Within GGA-PBEsol, NiPd3Au3Al (Ama2, No. 40) is found to have a formation energy of -0.32 eV/atom.